Computed values

Within PBE, Pd₂BaTe₂ in I4/mmm is found to have a formation energy from the elements of -0.83 eV per atom. Within HSE06, PdCuCs₃S₄ in Cmc2₁ is found to have a theoretical smallest direct gap of 1.47 eV. Within r²SCAN, Tc₃HfB in Pm-3m is found to have a maximum on-site magnetic moment of 0.49 μ_B, a net magnetization of 0.36 T, an unsigned degree of spin polarisation at E_F of 31 % and a magnetic energy difference ΔE = E_other − E_FM (lowest-energy other order) of 26.4 meV per magnetic atom. Na2Mg3Cl8 in R-3m was studied in r²SCAN, where its ρ_calc equals 2.19 g/cm^3, its formation energy ΔE_cp relative to the most competing phases equals 1 meV/atom and its cohesive energy per atom equals 3.50 eV per atom. Within r2SCAN, from the optical spectrum, Cu₂KS₂ in Pnnm (wavelength: 633, thickness: 10) is found to have a plasma frequency of the Drude term of 3.20 eV. SnLi in P4/mmm was studied in phonons alone in r2SCAN, at 300 K, where its electronic mean free path ℓ at room temperature calculated with r²SCAN equals 11.0 nm. Within r²SCAN, ReLiN₂ in P6₃/mmc is found to have a ρ_calc of 10.04 g/cm^3, a formation energy ΔE_cp relative to the most competing phases of -237 meV/atom and a cohesive energy per atom of 5.34 eV per atom. IrFe₂Ge in F-43m was studied in r²SCAN, where its net magnetic moment μ equals 1.40 μ_B/atom. Within r2SCAN+rVV10, WOsSn₃O₄ in R3m is found to have a net magnetic moment μ of 0.00 μ_B/atom. Li2TeO4 in C2/m (temperature: 300) was studied in Boltzmann equation in PET-OMAD, on a structure that the potential relaxed and DFT didn't, where its κ_C/(κ_P + κ_C) at room temperature (phonon BTE, ML potential) equals 1 %, its relative contribution of four-phonon processes to the scattering of heat-carrying modes at room temperature, from the Boltzmann transport equation with a machine-learned potential equals 7 % and its Λ at κ_cum/κ_L = 0.5 (MLP-based phonon BTE, 300 K) equals 66.3 nm. Within r²SCAN, RhMg₂Sb in F-43m is found to have a net magnetic moment μ of 0.00 μ_B/atom. Within r²SCAN, NiZrP in Pnma is found to have a ρ_calc of 7.11 g/cm^3, a formation energy ΔE_cp relative to the most competing phases of 64 meV/atom, a cohesive energy per atom of 5.77 eV per atom and a DOS at E_F of 0.45 per eV per atom.